Simulation summary

Crystal	Space group	Method	Result
Cs3LaNb2O8	P-3m1	r2SCAN + spin-orbit coupling	hole-band spin splitting 0.00 meV; valence-band spin-splitting strength αv 0.00 eV Å; SOC-induced conduction-band spin splitting 0.00 meV; CB spin-splitting coefficient α 0.00 eV Å
ErCoC2	Amm2	r2SCAN meta-GGA	wavelength of the dip in reflectivity 540 nm; reflectance at the dip minimum 34 %
GeSF2	Pnna	HSE06 hybrid DFT	theoretical smallest direct gap 4.31 eV; theoretical E_gap with SO coupling 4.31 eV
Ag8ZnGa6	R-3	r2SCAN meta-GGA	theoretical bandgap 0.00 eV
K3PdSc2O6	C2/m	r2SCAN meta-GGA	valence-band hole effective mass at an angle of 3° to a 11 m_0; hole eff. mass (b direction) 32 m_0
Cs8AmO6	R-3	r2SCAN+rVV10	average volume per atom 27.1 Å3/atom
RbTlMgBr6	P312	r2SCAN+rVV10	E_form -1.26 eV/atom
Sr3CaPtO6	R-3c	r2SCAN meta-GGA	slope of Eg versus pressure 13.3 meV/GPa; theoretical band gap volume deformation potential -1.49 eV; theoretical logarithmic volume derivative of the minimum direct bandgap -1.26 eV; bulk modulus −V(∂P/∂V) 112 GPa